Mg₂GaCr₃S₈ in R3̄m by r²SCAN -> average spin moment per Cr atom including induced moments 3 μ_B